We ran harmonic transition-state theory on rev-vdW-DF2 on the reaction Si3H8* → SiH3SiH2* + SiH3* on Si-terminated tetragonal MoSi2(112) precovered with 16.9 Si per nm² (1.24 nm² surface supercell) (remark: this method missed its lab check on clean surfaces' barriers; the layer has a lower arrangement that the search missed; the surface itself rearranges; counts from the reactant's rearranged layer) and found that its log10 of the reactive sticking probability at 300 °C is -5.4.
We ran harmonic transition-state theory on RPBE//rev-vdW-DF2 on the reaction RhCp(CO)2* → RhCp(CO)* + CO* on Rh(111) precovered with 10.2 O per nm² (1.57 nm² cell) (remark: may be too fast, as any rise to the separated fragments isn't counted) and found that its log10(s_r) at 300 °C, with s_r the reactive sticking coefficient without blocking by the layer is -10.6.
When the reaction Ru(PhEt)(chd)* → Ru(cyclo[CH2CHCHCHCHCH])(PhEt)* + H* on Ru(0001) precovered with 0.6 PhEt per nm² (1.59 nm² cell, PhEt: ethylbenzene, chd: 1,3-cyclohexadiene) is calculated with harmonic transition-state theory on rev-vdW-DF2 (remark: this method missed its lab check on clean surfaces' barriers; any barrier to entering the layer is left out; may be too fast, as any rise to the separated fragments isn't counted), the log10(s_r) at 300 °C, with s_r the reactive sticking coefficient without blocking by the layer is 0.0.
We ran harmonic transition-state theory on r2SCAN+rVV10//rev-vdW-DF2 on the surface reaction Mo(C6H6)(CO)3_ads → Mo(C6H6)(CO)2_ads + CO_ads on Mo(110) with an O precoverage of 11.4 × 10¹⁴ atoms/cm² (1.75 nm² surface supercell) (remark: the same calculation in rev-vdW-DF2 missed its lab check on clean surfaces' barriers; the layer has a lower arrangement that the search missed; the layer rearranges into a higher form than its reference, and a lower one may exist) and found that its log10(s_r) at 300 °C, with s_r the reactive sticking coefficient without blocking by the layer is 0.0.
We ran harmonic transition-state theory on r2SCAN+rVV10//rev-vdW-DF2 on C2H2* → 2 CH* on B-precovered Ir(111) (23.3 B/nm²) (1.03 nm² surface supercell) (remark: the same calculation in rev-vdW-DF2 missed its lab check on clean surfaces' barriers; the saddle has no imaginary mode on a rigid slab; the surface itself rearranges; the layer rearranges into a higher form than its reference, and a lower one may exist; the search may have missed a lower arrangement of the layer) and found that its log10 of the reactive sticking probability at 300 °C is 0.0.
When H loss from SiH3N(CH3)2* to give SiH2N(CH3)2* and H* on the Si-terminated (111) facet of CoSi2 already carrying 16.1 Si adatoms per nm² (1.12 nm² surface supercell) is calculated with harmonic transition-state theory on RPBE//rev-vdW-DF2 (remark: may be too fast, as any rise to the separated fragments isn't counted), the log10 of the reactive sticking probability at 300 °C is -13.3.
We ran harmonic transition-state theory on RPBE//rev-vdW-DF2 on the reaction Cu(hfac)(vtms)* → Cu(hfac)* + vtms* on Al-terminated θ-CuAl2(001) precovered with 5.5 CH3 per nm² (1.83 nm² cell, hfac: hexafluoroacetylacetonate, vtms: vinyltrimethylsilane, SiC5H12) (remark: the saddle has no imaginary mode on a rigid slab; the surface itself rearranges; the layer rearranges into a higher form than its reference, and a lower one may exist; may be too fast, as any rise to the separated fragments isn't counted; further bonds break past the saddle) and found that its log10(s_r) at 300 °C, with s_r the reactive sticking coefficient without blocking by the layer is -25.0.
When the reaction SiI2* → SiI* + I* on Ni-terminated δ-Ni2Si(100) (axes b < a < c) is calculated with harmonic transition-state theory on optB88-vdW//rev-vdW-DF2 (remark: the same calculation in rev-vdW-DF2 missed its lab check on barriers; the saddle has no imaginary mode on a rigid slab), the log10 of the reactive sticking probability at 300 °C is 0.0.
We ran harmonic transition-state theory on rev-vdW-DF2 on the elementary step AlCl2I* → AlClI* + Cl* at the Al/Rh-terminated (110) surface of RhAl (remark: this method missed its lab check on barriers; the saddle has no imaginary mode on a rigid slab) and found that its log10 of the reactive sticking probability at 300 °C is 0.0.
When the reaction SiF3I* → SiF3* + I* on Si-terminated TaSi2(10-12) is calculated with harmonic transition-state theory on RPBE//rev-vdW-DF2, the log10 of the reactive sticking probability at 300 °C is -10.2.
We ran harmonic transition-state theory on r2SCAN+rVV10//rev-vdW-DF2 on the reaction AlH3(N(CH3)3)* → AlH2(N(CH3)3)* + H* on Al/Ni-terminated NiAl(110) precovered with 22.4 Ni per nm² (0.94 nm² cell) (remark: the same calculation in rev-vdW-DF2 missed its lab check on clean surfaces' barriers; may include the slab's own magnetism; may be too fast, as any rise to the separated fragments isn't counted) and found that its log10 of the reactive sticking probability at 300 °C is 0.0.
We ran harmonic transition-state theory on rev-vdW-DF2 on the reaction SiH2Cl2* → SiHCl2* + H* on Co/Si-terminated CoSi(100) precovered with 8.5 Cl per nm² (1.17 nm² cell) (remark: this method missed its lab check on clean surfaces' barriers; the surface itself rearranges; getting through the layer probably has a higher barrier) and found that its log10(s_r) at 300 °C, with s_r the reactive sticking coefficient without blocking by the layer is -11.1.